[PET-OMAD-S (machine-learned potential)] La₄ZrN₅ (space group I4/m): formation energy from the elements = -1.31 eV atom⁻¹